## tetragonal La2Pt4Zn3Sn (P-4m2)
DFT-r2SCAN results
density of states at the Fermi energy including spin-orbit interaction: 0.54 per eV per atom

## monoclinic GaHf6N3 (P21/m)
DFT-r2SCAN results
density of states at the Fermi energy including spin-orbit interaction: 0.43 per eV per atom

## monoclinic Ca2ScPt2 (C2/c)
DFT-r2SCAN results
density of states at the Fermi energy including spin-orbit interaction: 0.54 per eV per atom
binding energy per atom relative to free atoms (SOC included): 4.63 eV per atom

## hexagonal V2CSb (P63/mmc)
DFT-r2SCAN results
density of states at the Fermi energy including spin-orbit interaction: 0.44 per eV per atom

## hexagonal Ti6ZnBi2 (P-62m)
DFT-r2SCAN results
density of states at the Fermi energy including spin-orbit interaction: 0.62 per eV per atom

## tetragonal WNi9Zn2 (P4/mmm)
DFT-r2SCAN results
density of states at the Fermi energy including spin-orbit interaction: 0.47 per eV per atom
binding energy per atom relative to free atoms (SOC included): 4.42 eV per atom

## cubic In7Sn (Fm-3m)
DFT-r2SCAN results
density of states at the Fermi energy including spin-orbit interaction: 0.46 per eV per atom

## tetragonal Rh2AuGa (P4/mmm)
DFT-r2SCAN results
density of states at the Fermi energy including spin-orbit interaction: 0.73 per eV per atom

## cubic MgHfCuZn (F-43m)
DFT-r2SCAN results
density of states at the Fermi energy including spin-orbit interaction: 0.38 per eV per atom
binding energy per atom relative to free atoms (SOC included): 3.44 eV per atom

## tetragonal Sr2ZrPt7Ge3 (I-4m2)
DFT-r2SCAN results
density of states at the Fermi energy including spin-orbit interaction: 0.38 per eV per atom

## TiPd4Au3 (I4/mmm)
DFT-r2SCAN results
density of states at the Fermi energy including spin-orbit interaction: 0.53 per eV per atom

## orthorhombic Ba2AuGe (Cmcm)
DFT-r2SCAN results
density of states at the Fermi energy including spin-orbit interaction: 0.57 per eV per atom